{"formula": "O-enriched TiN(001)/monoclinic ZrO2(010)/TiN(001) heterostructure (O excess of 5.5 nm⁻²)", "case": "Ti atom (bonded to 5 N at 1.96 to 2.16 Å and 1 O at 2.16 Å; bonded to the added O; 2.2 Å into the electrode from the electrode's other outer plane) at O on N's site (4.3 Å into the electrode from the electrode's outer plane) in a stack", "xc": "PBEsol ΔSCF on r2SCAN geometries", "remark": "atoms' shifts narrowly missed their lab check; one small model of the interface", "core-level Ti 2p binding-energy shift (relative to the same atom without the defect) [eV]": 0.09, "initial-state part of the Ti 2p shift (relative to the same atom without the defect) [eV]": 0.19, "final-state (screening) part of the Ti 2p shift (relative to the same atom without the defect) [eV]": -0.10}